HSE06 run on ScLaO2Se in Cmcm, +3.6% uniaxial deformation along [100] finished: longest distance from La to its first shell of neighbours = 2.417 Å, mean transverse strain = -0.823 %
r²SCAN run on CuLaSrS3 in Cmcm, +0.8% uniaxial deformation along [010] finished: longest distance from La to its first shell of neighbours = 2.885 Å, mean transverse strain = -0.204 %
HSE06 run on TaLaSrBaO6 in Cm, +1.5% uniaxial deformation along [001] finished: longest distance from La to its first shell of neighbours = 2.405 Å, mean transverse strain = -0.492 %
r²SCAN run on Sn7Ni2La3 in Cmmm, -0.8% uniaxial deformation along [010] finished: longest distance from La to its first shell of neighbours = 3.634 Å, mean transverse strain = 0.204 %
r²SCAN run on Al3Pd4La in C2/m, +2% equibiaxial strain in (0001) finished: longest distance from La to its first shell of neighbours = 3.168 Å, strain normal to the (0001) plane = -1.837 %
r²SCAN run on La2CaBa3N4 in Pm, 1.5 GPa finished: longest distance from La to its first shell of neighbours = 2.688 Å, change in volume = -4.523 %
r²SCAN run on CuLaBaS2Se in Cmcm finished: longest distance from La to its first shell of neighbours = 2.968 Å
r²SCAN run on Cu4Pd4La3 in Immm, +1.5% uniaxial deformation along [100] finished: longest distance from La to its first shell of neighbours = 3.201 Å, mean transverse strain = -0.578 %
r²SCAN run on NiLa in Cmcm, -1% equibiaxial strain in (001) finished: longest distance from La to its first shell of neighbours = 3.192 Å, strain normal to the (001) plane = 1.284 %
r²SCAN run on Ga2Zn4La in Cmmm, 5 GPa finished: longest distance from La to its first shell of neighbours = 3.389 Å, change in volume = -5.314 %
r²SCAN run on RhFeLa2Ge4 in Amm2 finished: longest distance from La to its first shell of neighbours = 3.719 Å
r²SCAN run on ZnIr3La4 in Pmm2, +4.5% uniaxial deformation along [100] finished: longest distance from La to its first shell of neighbours = 3.374 Å, mean transverse strain = -1.630 %
r²SCAN run on LaGaAsBi in C2221 finished: longest distance from La to its first shell of neighbours = 3.510 Å
HSE06 run on YLaO3 in Imma, +1% equibiaxial strain in (100) finished: longest distance from La to its first shell of neighbours = 2.465 Å, strain normal to the (100) plane = -0.798 %
r²SCAN run on Al2FeLa3O9 in Cmmm, +1.6% uniaxial deformation along [010] finished: longest distance from La to its first shell of neighbours = 2.809 Å, mean transverse strain = -0.362 %
r²SCAN run on PdIrLa in Imma, +4.5% equibiaxial strain in (001) finished: longest distance from La to its first shell of neighbours = 3.459 Å, strain normal to the (001) plane = -5.938 %